Simulation summary

InAsTe3(2 0 1) surface (space group P21/c, monoclinic)
functional: DFT-r2SCAN
surface energy: 0.0 J/m^2